compound, symmetry, theory, remark, undoped conductivity σ divided by scattering time τ at 300 K [×10¹⁸ per Ω m s], undoped conductivity σ divided by scattering time τ at 600 K [×10¹⁸ per Ω m s], undoped conductivity σ divided by scattering time τ at 900 K [×10¹⁸ per Ω m s]
LiYbBi, Pnma, r2SCAN + spin-orbit coupling, "The undoped crystal's own electrons and holes change the coefficient by 10 μV/K or more up to 10²¹ per cm³ at 300 K, up to 10²¹ at 600 K and up to 10²¹ at 900 K, and the second set's often at heavier doping and lower temperature too. Those values, of which some even have their sign reversed, hang on the overlap, and on giving electrons and holes the same relaxation time. r2SCAN can close a real gap; The holes are so heavy that they may hop rather than move in bands, which the calculation assumes", 32, 62, 86